DFT results

Calculations on F_O in Rb₂Al₂Si₃O₁₀ (#43) with r²SCAN, against HSE06's band edges yield a defect's deepest level, from the nearer band edge of 1.44 eV, a dopant donor level below the conduction-band bottom of 1.44 eV and a defect's acceptor level, above the valence-band top of 5.07 eV.
With r²SCAN, against HSE06's band edges, we obtain for F_O in UO₂Cl₂ (#62) a defect's deepest level, from the nearer band edge of 1.33 eV, a donor level below the conduction-band bottom of 2.10 eV and a defect's acceptor level, above the valence-band top of 3.26 eV.